Crystal & Symmetry & Method & Remark & Enthalpy of mixing ΔH$_{mix}$ from the Cmc21 end members HCoO$_2$ and HAlO$_2$ [meV per atom] \\
\hline
H$_2$AlCoO$_4$ & Cm & MACE-MPA-0 (machine-learned potential) & doubtful: it includes the strain energy of another functional's geometry & 6.370 \\